First-principles data

Ta2Rh2GaSb (I-42d) was studied in DFT-r2SCAN, where its electron occupation of the 4p subshell per gallium atom equals 2.5, its occupied Ga 4p band center relative to the valence band maximum equals -2.20 eV, its electron occupation of the 5s subshell per antimony atom equals 1.5, its occupied Sb 5s band center relative to the valence band maximum equals -10.35 eV, its electron occupation of the 5p subshell per antimony atom equals 3.5 and its occupied Sb 5p band center relative to the valence band maximum equals -3.81 eV.

CoZnCs₆O₅ (Cm) was studied in r²SCAN+U+rVV10, where its electron occupation of the 5p subshell per cesium atom equals 5.9, its occupied Cs 5p band center relative to the valence band maximum equals -8.89 eV, its electron occupation of the 3d subshell per zinc atom equals 9.9, its occupied Zn 3d band center relative to the valence band maximum equals -5.57 eV, its electron occupation of the 3d subshell per cobalt atom equals 7.2 and its occupied Co 3d band center relative to the valence band maximum equals -2.93 eV.

Ga₂Y₃Si₂ (C2/m) was studied in DFT-r2SCAN, where its electron occupation of the 4d subshell per yttrium atom equals 2.1, its band center ε_4d − E_F of occupied Y states equals -2.07 eV, its electron occupation of the 4s subshell per gallium atom equals 1.0, its band center ε_4s − E_F of occupied Ga states equals -7.37 eV, its electron occupation of the 4p subshell per gallium atom equals 2.4 and its band center ε_4p − E_F of occupied Ga states equals -3.06 eV.

SbAsP2 (R3m) was studied in r²SCAN+rVV10, where its electron occupation of the 5s subshell per antimony atom equals 1.8, its band center ε_5s − E_F of occupied Sb states equals -9.55 eV, its electron occupation of the 5p subshell per antimony atom equals 3.0, its band center ε_5p − E_F of occupied Sb states equals -4.20 eV, its electron occupation of the 4s subshell per arsenic atom equals 1.8 and its band center ε_4s − E_F of occupied As states equals -11.30 eV.

Within DFT-r2SCAN, Mg2AgAu2 (C2/m) is found to have an electron occupation of the 4d subshell per silver atom of 9.9, a band center ε_4d − E_F of occupied Ag states of -5.34 eV, an electron occupation of the 5d subshell per gold atom of 9.8 and a band center ε_5d − E_F of occupied Au states of -4.85 eV.

Within r²SCAN+U, Mo₂CrLiO₈ (P-1) is found to have an electron occupation of the 3d subshell per chromium atom of 4.0, an occupied Cr 3d band center relative to the valence band maximum of -2.22 eV, an electron occupation of the 4d subshell per molybdenum atom of 3.4, an occupied Mo 4d band center relative to the valence band maximum of -4.64 eV, an electron occupation of the 2p subshell per oxygen atom of 4.8 and an occupied O 2p band center relative to the valence band maximum of -3.12 eV.

Bi₂TiHf₂ (Cmc2₁) was studied in DFT-r2SCAN, where its electron occupation of the 5d subshell per hafnium atom equals 3.2, its band center ε_5d − E_F of occupied Hf states equals -2.03 eV, its electron occupation of the 3d subshell per titanium atom equals 3.0, its band center ε_3d − E_F of occupied Ti states equals -1.11 eV, its electron occupation of the 6s subshell per bismuth atom equals 1.6 and its band center ε_6s − E_F of occupied Bi states equals -11.67 eV.

CsY10C4I18 (P-1) was studied in r²SCAN+rVV10, where its electron occupation of the 5p subshell per cesium atom equals 6.0, its occupied Cs 5p band center relative to the valence band maximum equals -9.75 eV, its electron occupation of the 4d subshell per yttrium atom equals 2.0, its electron occupation of the 2p subshell per carbon atom equals 3.2, its electron occupation of the 5p subshell per iodine atom equals 5.3 and its occupied I 5p band center relative to the valence band maximum equals -3.67 eV.

Within DFT-r2SCAN, Y₄Si₃ (I-43d) is found to have an electron occupation of the 4d subshell per yttrium atom of 2.0, a band center ε_4d − E_F of occupied Y states of -2.36 eV, an electron occupation of the 3p subshell per silicon atom of 3.2 and a band center ε_3p − E_F of occupied Si states of -2.06 eV.

Within r²SCAN+rVV10, C₁₄H₁₃Ag₂NO₅P₂ (P-1) is found to have an electron occupation of the 4d subshell per silver atom of 9.9, an occupied Ag 4d band center relative to the valence band maximum of -1.58 eV, an electron occupation of the 2p subshell per carbon atom of 2.9, an occupied C 2p band center relative to the valence band maximum of -4.81 eV, an electron occupation of the 3p subshell per phosphorus atom of 1.3 and an occupied P 3p band center relative to the valence band maximum of -6.27 eV.

Within DFT-r2SCAN, La2GaSi (Amm2) is found to have an electron occupation of the 5d subshell per lanthanum atom of 2.1, a band center ε_5d − E_F of occupied La states of -1.65 eV, an electron occupation of the 4f subshell per lanthanum atom of 0.1, a band center ε_4f − E_F of occupied La states of -1.33 eV, an electron occupation of the 4s subshell per gallium atom of 1.1 and a band center ε_4s − E_F of occupied Ga states of -6.10 eV.

Nb₃SrS₆ (P6₃/mcm) was studied in DFT-r2SCAN, where its electron occupation of the 4d subshell per niobium atom equals 4.1, its electron occupation of the 3p subshell per sulfur atom equals 4.6 and its band center ε_3p − E_F of occupied S states equals -3.56 eV.